Simulation summary

Calculations on LiFeN (Pmn21) with SevenNet-0 (machine-learned potential) yield a bulk modulus B_0 of 111 GPa.
With PET-OMAD-S (machine-learned potential), we obtain for PtAu8 (I4/mmm) a bulk modulus B_0 of 175 GPa.
Calculations on Al4BAs4Sb (R3m) with MACE-MPA-0 (machine-learned potential) yield a bulk modulus B_0 of 78 GPa.
Calculations on Cu7Au (#225) with WC yield a bulk modulus B_0 of 168 GPa.
With DFT (r2SCAN), we obtain for MoNbHf4N6 (#38) a bulk modulus B_0 of 288 GPa.
With MACE-MPA-0 (machine-learned potential), we obtain for Cs2CuTe2 (C2/m) a bulk modulus B_0 of 21 GPa.
With SevenNet-l3i5 (machine-learned potential), we obtain for CrSr2O3H (#71) (remark: not the ground state) a bulk modulus B_0 of 98 GPa.
With DFT (r2SCAN), we obtain for GaCa (#62) a bulk modulus B_0 of 41 GPa.
With hybrid DFT (HSE06), we obtain for PdPtSi2 (Pmc21) a bulk modulus B_0 of 181 GPa.
Calculations on Al2S3 (I41md) (on the lattice of Al2Se3) with DFT (r2SCAN) yield a bulk modulus B_0 of 22 GPa.
With MACE-MPA-0 (machine-learned potential), we obtain for CoIrScB2 (#119) a bulk modulus B_0 of 187 GPa.
With DFT-PBEsol, we obtain for Li3NiBa2Si2 (#156) a bulk modulus B_0 of 39 GPa.